Calculated properties

## I41/amd TiO2(101) on Cmcm Ta3N5(001), fit 2
r2SCAN+rVV10 with HSE06 band edges results
valence-band offset (TiO2 minus Ta3N5): -2.19 eV
conduction-band offset (TiO2 minus Ta3N5): -0.834 eV

## P63mc AlN(10-10) on Fm-3m NaBr(100)
r2SCAN+rVV10 with HSE06 band edges results
valence-band offset (AlN minus NaBr): 1.17 eV
conduction-band offset (AlN minus NaBr): 1.48 eV

## ZnSe (110) (F-43m)/HgF2 (110) (Fm-3m)
r2SCAN+rVV10 results
separation work: 1.40 J/m2
shortest nearest-neighbour distance across the interface: 1.92 angstrom
interfacial dipole: 0.0997 eV

## InOBr/GeS heterobilayer
HSE06 with r2SCAN's spin-orbit shift results
calculated band gap of GeS: 2.38 eV
calculated band gap of InOBr: 3.65 eV

## interface of In0.3125Al0.3125Ga0.375As0.25P0.75 with AlxGa1−xAs (x = 0.0625) on a (001) Al0.25Ga0.75As substrate
HSE06 + spin-orbit coupling results
conduction-band offset (Al0.0625Ga0.9375As minus In0.3125Al0.3125Ga0.375As0.25P0.75): -0.221 eV
valence-band offset (In0.3125Al0.3125Ga0.375As0.25P0.75 minus Al0.0625Ga0.9375As): -0.427 eV
calculated band gap of In0.3125Al0.3125Ga0.375As0.25P0.75: 2.02 eV
calculated band gap of Al0.0625Ga0.9375As: 1.37 eV

## Ba2Cu2O3 in C2/m
r2SCAN results
r2SCAN work of adhesion to Pd(001): 1.00 J/m2
interface energy γ_int with the (001) face of palladium from r²SCAN: 1.13 J/m2
r2SCAN wetting ratio with Pd(001): 0.29

## Zn0.0625Cd0.9375Se/Hg0.6875Cd0.25Mg0.0625Se on Zn0.125Cd0.875Se(001)
HSE06 + spin-orbit coupling results
conduction-band offset (Hg0.6875Cd0.25Mg0.0625Se minus Zn0.0625Cd0.9375Se): -0.756 eV
valence-band offset (Zn0.0625Cd0.9375Se minus Hg0.6875Cd0.25Mg0.0625Se): -0.349 eV
calculated band gap of Zn0.0625Cd0.9375Se: 1.41 eV
calculated band gap of Hg0.6875Cd0.25Mg0.0625Se: 0.303 eV

## CoSi2 (110) (Fm-3m)/HoNiSb (110) (F-43m)
r2SCAN+rVV10 results
remark: this method failed a lab check: work of separation
separation work: 2.53 J/m2

## In4Te3 (010) (Pnnm)/Th3P4 (110) (I-43d)
r2SCAN+rVV10 results
separation work: 0.937 J/m2
shortest nearest-neighbour distance across the interface: 2.51 angstrom
interfacial dipole: 0.197 eV

## SrSnO3 (010) (Pnma)/BiOI (001) (P4/nmm)
r2SCAN+rVV10 results
separation work: 0.379 J/m2
shortest nearest-neighbour distance across the interface: 3.28 angstrom
interfacial dipole: 0.990 eV

## MnPt (110) (P4/mmm)/RbHoSe2 (0001) (R-3m)
r2SCAN+rVV10 results
shortest nearest-neighbour distance across the interface: 3.74 angstrom
interfacial dipole: 2.71 eV

## BaSiN2 (010) (Cmce) with a TiAlN2 (001) (P4/mmm) [rock salt (100)] overlayer
r2SCAN+rVV10 with HSE06 band edges results
remark: this method failed a lab check: a barrier's change between two metals on one substrate
Ec − EF at the interface: 1.70 eV
EF − Ev at the interface: 2.44 eV

## ScN (100) (Fm-3m)/BiVO4 (010) (C2/c)
r2SCAN+rVV10 results
separation work: 1.28 J/m2
shortest nearest-neighbour distance across the interface: 2.05 angstrom
interfacial dipole: -1.42 eV

## In (001) (I4/mmm)/PmPo (100) (Fm-3m)
r2SCAN+rVV10 results
separation work: 1.24 J/m2
shortest nearest-neighbour distance across the interface: 3.34 angstrom
Φ(In) − Φ(PmPo): 0.704 eV

## Ag3PS4 (100) (Pmn2_1)/Sc2Te3 (001) (Fddd)
r2SCAN+rVV10 results
separation work: 0.514 J/m2
shortest nearest-neighbour distance across the interface: 2.63 angstrom
interfacial dipole: -0.806 eV

## chalcopyrite BeGeAs2
r2SCAN+rVV10 results
shear modulus: 59 GPa
Young's modulus: 141 GPa

## SnTe (110) (Fm-3m) covered by InSb (110) (F-43m)
r2SCAN+rVV10 with HSE06 band edges results
valence-band offset (InSb minus SnTe): -0.149 eV
conduction-band offset (InSb minus SnTe): -0.315 eV

## Al2O3 (01-12) (R-3c) covered by Ag2GeO3 (010) (P2_12_12_1)
r2SCAN+rVV10 with HSE06 band edges results
valence-band offset (Ag2GeO3 minus Al2O3): 1.66 eV
conduction-band offset (Ag2GeO3 minus Al2O3): -5.30 eV

## R-3m RbLaS2(10-11) on I-42d CuGaSe2(110)
r2SCAN+rVV10 with HSE06 band edges results
valence-band offset (RbLaS2 minus CuGaSe2): -1.10 eV
conduction-band offset (RbLaS2 minus CuGaSe2): 0.963 eV

## CuInS2 (110) (I-42d) covered by La2Hf2O7 (110) (Fd-3m)
r2SCAN+rVV10 with HSE06 band edges results
valence-band offset (La2Hf2O7 minus CuInS2): -2.70 eV
conduction-band offset (La2Hf2O7 minus CuInS2): 2.02 eV

## P6/mmm YSi2(11-20) on Fm-3m PtIn2(111)
r2SCAN+rVV10 results
separation work: 1.45 J/m2
shortest nearest-neighbour distance across the interface: 2.39 angstrom
Φ(YSi2) − Φ(PtIn2): -0.487 eV

## CaBiO2I in I4mm
r2SCAN results
r2SCAN high-frequency relative permittivity: 5.12

## IrGe4 (10-11) (P3_121)/LaZn (110) (Pm-3m), coincidence cell 2
r2SCAN+rVV10 results
separation work: 2.41 J/m2
shortest nearest-neighbour distance across the interface: 2.45 angstrom
Φ(IrGe4) − Φ(LaZn): 1.50 eV

## CdS (111)A (F-43m) with a Ta2AlC (0001) (P6_3/mmc) overlayer
r2SCAN+rVV10 with HSE06 band edges results
remark: this method failed a lab check: a barrier's change between two metals on one substrate
Ec − EF at the interface: 0.131 eV
EF − Ev at the interface: 1.98 eV

## InP (110) (F-43m) covered by AlInN2 (100) (Pmc2_1) [wurtzite (11-20)]
r2SCAN+rVV10 with HSE06 band edges results
valence-band offset (AlInN2 minus InP): -1.20 eV
conduction-band offset (AlInN2 minus InP): -0.0650 eV

## interface of GaAs1−xSbx (x = 0.75) with In0.1875Al0.0625Ga0.75As0.5Sb0.5 on a (001) GaSb substrate
HSE06 + spin-orbit coupling results
conduction-band offset (In0.1875Al0.0625Ga0.75As0.5Sb0.5 minus GaAs0.25Sb0.75): -0.128 eV
valence-band offset (GaAs0.25Sb0.75 minus In0.1875Al0.0625Ga0.75As0.5Sb0.5): 0.154 eV
calculated band gap of GaAs0.25Sb0.75: 0.325 eV
calculated band gap of In0.1875Al0.0625Ga0.75As0.5Sb0.5: 0.351 eV

## TaVO5 (100) (Pnma) with a MoO2 (10-1) (P2_1/c) overlayer
r2SCAN+rVV10 with HSE06 band edges results
remark: this method failed a lab check: a barrier's change between two metals on one substrate
Ec − EF at the interface: 0.412 eV
EF − Ev at the interface: 3.09 eV

## MoSe2 monolayer/Mo (111)
r2SCAN+rVV10 results
Wad (unrelaxed): 1.68 J/m2
interface distance d: 2.07 angstrom
contact work function: 4.02 eV
shift of the vacuum level caused by the 2D overlayer: 0.489 eV

## AlGaAs2 (001)–Rh interface
r2SCAN with HSE06 band edges results
remark: this method failed a lab check: a barrier's change between two contacts on one III–V crystal; this method failed a lab check: a barrier's change between two nitrides or other such compounds on Si or Ge
Ec − EF at the interface: 1.09 eV
EF − Ev at the interface: 0.652 eV

## MoSe2 (0001) (P6_3/mmc)/ZnO (0001)B (P6_3mc), coincidence cell 2
r2SCAN+rVV10 results
separation work: 0.642 J/m2
shortest nearest-neighbour distance across the interface: 2.74 angstrom

## P-3m1 CaMg2N2(0001) on P42/mnm MgF2(100)
r2SCAN+rVV10 with HSE06 band edges results
valence-band offset (CaMg2N2 minus MgF2): 6.23 eV
conduction-band offset (CaMg2N2 minus MgF2): -0.0943 eV

## P63mc CdBr2(0001) [4H polytype] on I-42d CuInSe2(101)
r2SCAN+rVV10 results
separation work: 0.167 J/m2
shortest nearest-neighbour distance across the interface: 3.47 angstrom
interfacial dipole: -0.0278 eV